Simulation summary

| crystal | space group | system | functional | result |
|---|---|---|---|---|
| Mo2ZnMgO8 | P2 | - | DFT-HSE06 | theoretical band gap 3.9 eV |
| Zr3Pd4 | R-3 | Zn substituting for Pd (site 2 of 3), 1 in 16 | rev-vdW-DF2 | density of states within about 0.4 eV of the Fermi energy 0.803 states/eV per atom |